GGA-PBEsol gives Ba4CuZn [#123] a volume of 38.5 Å³/atom. PET-OMAD-S (machine-learned potential) gives In5Ga2Sb7 [#160] a volume of 32.9 Å³/atom. r²SCAN gives Cd2Hg3Te5 [R3m] a volume of 35.4 Å³/atom. r²SCAN gives BaInSnH [#156] a volume of 26.8 Å³/atom. GGA-PBEsol predicts that La2Ru2GeSi [#99] (at 6 GPa) has a volume of 19.8 Å³/atom. HSE gives chalcopyrite CdSnP2 [#122] a volume of 25.5 Å³/atom. GGA-PBEsol predicts that Al2CO [R-3m] (at 6 GPa) has a volume of 9.7 Å³/atom. r²SCAN+D4 predicts that As4SiS8 [#216] has a volume of 21.8 Å³/atom.